## dittmarite-type KH2MnPO5, (100) surface plane, film thickness 11.3 Å
HSE results
remark: not the ground state
electron affinity (EA): 1.43 eV

## tetragonal YNbO4 in I41/a, (001) surface, 5.4 Å film
r²SCAN results
electron affinity (EA): 2.83 eV

## ZnGeO3 in Pnma, (100) surface, 7.6 Å film
HSE results
electron affinity (EA): 4.40 eV

## ScGeBiTe4 in R3m, rhombohedral, nanosheet, 1 monolayer
LDA results
remark: doubtful
electron affinity (EA): 4.94 eV

## NaHF2 (sodium hydrogen difluoride) in Pnnm, orthorhombic, (001) surface plane, film thickness 6.9 Å
r²SCAN results
electron affinity (EA): 1.02 eV

## LaVO4 (lanthanum vanadate) in I41/a, tetragonal, (001) surface plane, film thickness 8.9 Å
WC results
electron affinity (EA): 3.63 eV

## NaTaN2 in I-42d, tetragonal, (110) surface plane, film thickness 15.0 Å
LDA results
electron affinity (EA): 3.25 eV

## BaPdCl4 in Pbcn, orthorhombic, (010) surface plane, film thickness 12.4 Å
r²SCAN results
electron affinity (EA): 4.22 eV

## BaSrZnP2 in Cmc21, orthorhombic, (100) surface plane, film thickness 6.4 Å
sX-LDA results
electron affinity (EA): 2.70 eV

## KAuC2 in P4/mmm, tetragonal, (110) surface plane, film thickness 6.0 Å
optB88-vdW results
electron affinity (EA): 2.90 eV

## ScCuOS in P4/nmm, tetragonal, (101) surface plane, film thickness 13.2 Å
LDA results
electron affinity (EA): 3.54 eV

## Pb2FeBiO6 in C2/m, monoclinic, (010) surface plane, film thickness 5.7 Å
r²SCAN results
remark: not the ground state
electron affinity (EA): 4.21 eV

## Rh2MoO6 in P42/mnm, tetragonal, (001) surface plane, film thickness 13.5 Å
HISS results
remark: doubtful
electron affinity (EA): 3.37 eV

## InSbGeTe4 in R3m, rhombohedral, nanosheet, 1 monolayer
rev-vdW-DF2 results
remark: doubtful
electron affinity (EA): 4.61 eV

## Cs4RuO4, film with its surfaces parallel to the (010) planes, ≈13-Å-thick layer, indices in the ordered crystal's lattice basis
GGA-PBEsol results
electron affinity (EA): 2.70 eV

## Ca5ZnO6 in C2/m, (010) surface, 14.9 Å film
vdW-DF3-opt2 results
electron affinity (EA): 2.01 eV

## V2MoO6 in P42/mnm, tetragonal, (100) surface plane, film thickness 4.7 Å
HSE results
electron affinity (EA): 5.16 eV

## Ba3IrO6, film with its surfaces parallel to the (010) planes, ≈12-Å-thick layer, indices in the ordered crystal's lattice basis
HSE results
remark: not the ground state; doubtful
electron affinity (EA): 3.42 eV

## ScBiTe3 in R3m, sheet, 2 layers
HSE06+D3 results
remark: doubtful
electron affinity (EA): 5.70 eV

## ZrSnSe4, sheet
LDA results
electron affinity (EA): 5.78 eV

## CuAsO4 in I41md, tetragonal, (110) surface plane, film thickness 6.7 Å
r²SCAN results
electron affinity (EA): 7.54 eV

## Be2SnSiP4 in I-4, tetragonal, (100) surface plane, film thickness 13.1 Å
SCAN+rVV10 results
electron affinity (EA): 5.11 eV

## RbAlSbH in R3m, (11-20) surface, 17.5 Å film
r2SCAN+SOC results
electron affinity (EA): 2.25 eV

## Pb4SnSSe4 in I4/m, tetragonal, (110) surface plane, film thickness 13.5 Å
GGA-PBEsol results
electron affinity (EA): 3.77 eV